Computed values

PBEsol ΔSCF on r2SCAN+rVV10 geometries predicts that an F atom (bonded to Si of the surface) of reacted F2 (split into F (on Si) and CH3F (with CH3 from the slab, with no bond to the surface)) on amorphous SiO2 bearing 4.1 silicon-bound CH3 groups per square nanometer (surface coverage 0.69 nm⁻²) (remark: its lab check passed, but had no case like this; one small patch, and a learned potential made the glass; other products may be lower) has a F 1s core-level binding energy (CLBE, from the surface's pre-adsorption vacuum level, aligned to one measured peak) of 691.60 eV.